Computed values

formula, space group, functional, density ρ [g/cm³], E_coh [eV/atom]
YZr2C2 (yttrium zirconium carbide), #160, r²SCAN, 5.69, 6.83